{"formula": "ordered SnS0.25Se1.75", "case": "Sb replacing Se (site 7 of 7) in a sheet, 1 in 21", "xc": "r²SCAN", "lattice constant a [Å]": 3.795, "lattice constant b [Å]": 13.29, "height between the outermost atoms [Å]": 3.584, "mean distance from the doped site to its 3 nearest neighbours [Å]": 2.924, "change in area per atom [%]": 0.034}
{"formula": "AuMn2N", "sg": "No. 166", "xc": "r²SCAN", "lattice constant a [Å]": 2.991, "lattice constant c [Å]": 19.98}